Calculated properties

[r²SCAN+rVV10] wurtzite ZnO with Na on 8.33% of the cation sites and Sc on 8.33% of the cation sites, stress-free, one quasi-random Zn40Na4Sc4O48 cell (remark: not checked against measurements): static dielectric tensor component ε11 = ε22 at constant strain (3 ∥ c) = 8.58, κ33 (static, fixed strain) = 10.21